At the ωB97X-D3(BJ) level, gaseous TiCl4(PH3)⁻ (doublet, anion of: tetrachloro(phosphine)titanium) shows a maximum Cl–Ti–P valence angle of 175 °.